Computed values

Calculations on Co₆PdPt₅ in Immm (+1.6% biaxial strain in the (001) plane) with PBEsol yield a mean atomic volume of 13.1 A^3/atom.